When K₂CuMnF₆ in Fmmm is calculated with r2SCAN+U, the volume per atom is 13.9 Å3/atom. We ran r2SCAN+U on CoMnF4 in P2 and found that its volumetric mass density is 4.35 g cm⁻³ and its formation energy with respect to competing phases is 43 meV atom⁻¹. When Ca₂Zn₁₅Ge₂ in R3̄m is calculated with r²SCAN, the volumetric mass density is 6.52 g cm⁻³, the formation energy with respect to competing phases is 71 meV atom⁻¹, the atomisation energy per atom is 1.96 eV atom⁻¹ and the N(E_F) is 0.24 per eV per atom. We ran r²SCAN on NaBeAs in P4/nmm and found that its volumetric mass density is 3.44 g cm⁻³, its formation energy with respect to competing phases is 25 meV atom⁻¹ and its atomisation energy per atom is 3.09 eV atom⁻¹. Measurements on NaBeAs (Ni2In type, P63/mmc) find a density of 3.16 g/cm³ (directly measured density). We ran r2SCAN+U on Ni₃F₈ in P2 and found that its E_f is -1.93 eV atom⁻¹. When Zr(TeO3)2 in P21/c is calculated with GGA-PBE, the theoretical band gap is 3.60 eV. We ran r²SCAN on Rb₂Cu₃ScF₁₂ in P1 and found that its volumetric mass density is 4.02 g cm⁻³, its formation energy with respect to competing phases is 16 meV atom⁻¹, its atomisation energy per atom is 4.20 eV atom⁻¹ and its N(E_F) is 0.14 per eV per atom. When LiF·2H₂O in Pna2₁ is calculated with r2SCAN+rVV10, the total magnetic moment per atom is 0.00 μB per atom.